First-principles data

formula & space group & theory & permittivity at 633 nm (ε1) & permittivity at 633 nm (ε2) \\
\hline
In$_{3}$CuY$_{3}$Ge$_{2}$ & P-62m & r²SCAN & 3.7 & 20 \\
NiCoSb$_{4}$ & P2/m & r²SCAN & 13 & 33 \\
AlAu$_{5}$Ag$_{2}$ & Pbam & r²SCAN & -15 & 9.7 \\
HfTaC2 & P4/mmm & r²SCAN & 0.41 & 5.3 \\
Sc2IrCuIn4 & Amm2 & r²SCAN & -0.79 & 18 \\
BiBa$_{2}$Sb$_{2}$ & P4/mbm & r²SCAN+rVV10 & 4.1 & 15 \\
Sc2B3C2 & Cmmm & r²SCAN & 1.2 & 8.6 \\
InCaSrN & Cmcm & r²SCAN & 10 & 8.7 \\
Cu$_{4}$RuSc$_{5}$ & P4/mmm & r²SCAN & -0.98 & 9.8 \\
Pd$_{2}$Zr$_{3}$N & Cmmm & r²SCAN & 0.47 & 17 \\
LaScZnGa & F-43m & r²SCAN & -2.6 & 24 \\
IrRh$_{5}$Ta$_{6}$ & Immm & r²SCAN & 9.6 & 22 \\
Ga$_{3}$V & I4/mmm & r²SCAN & 22 & 21 \\
V$_{2}$La$_{3}$N$_{6}$ & I4/mmm & r²SCAN & 10 & 8.4 \\
Al$_{5}$RuZr & P4/mmm & r²SCAN & 0.81 & 21 \\
SnIrCa & P4/nmm & r²SCAN+rVV10 & 1.8 & 17 \\
Sn$_{2}$Cu$_{4}$S$_{5}$ & R-3m & r²SCAN & 10 & 6.8 \\
BiAgPtPd & F-43m & r²SCAN & 7.4 & 15 \\
RuUSb$_{2}$ & P4/nmm & r²SCAN & -2.5 & 25 \\
Sn$_{2}$Ni$_{7}$SiP$_{2}$ & I4/mmm & r²SCAN & -7.8 & 22 \\
ZnIrTi$_{4}$ & C2/m & r²SCAN & 0.50 & 30 \\
ZnIrHfMg & F-43m & r²SCAN & 0.37 & 9.7 \\
Rh$_{2}$NiCaB & P4/mmm & r²SCAN & 0.14 & 28 \\
GaPtMgCa & Amm2 & r²SCAN & -6.1 & 12 \\